Simulation summary

Crystal & Space group & Case & Method & Remark & EA [eV] \\
\hline
rhombohedral Al2SeS & R3m & 2D sheet, number of layers: 3 & PBEsol & doubtful & 4.19 \\